Calculated properties

compound; symmetry; case; method; remark; result; measured
HgMg2ZnSeTe3; Amm2, no. 38; -; r2SCAN meta-GGA; -; formation energy from the elements -0.75 eV atom⁻¹; -
open-framework Si (Si24); Cmcm, no. 63; +1.12% shear strain between [010] and [001]; r2SCAN meta-GGA; without LO-TO splitting; highest-frequency Γ mode without LO–TO splitting 535 cm⁻¹; unstrained Si (diamond, Fd-3m): highest zone-centre phonon = 520.2 cm⁻¹ (single crystal, 298 K, Raman scattering)